With HSE06, we obtain for Zn3Cd2S2Se3(11-20) surface [R3m, #160] (4.0 Å thin film) a calculated band gap of 3.2 eV.